As4Te3 (space group R-3m), -0.8% biaxial strain in the (0001) plane | PBEsol | volume 24.7 Å³/atom
Ta3Co5 (space group Cmmm), at 8 GPa | PBEsol | volume 12.4 Å³/atom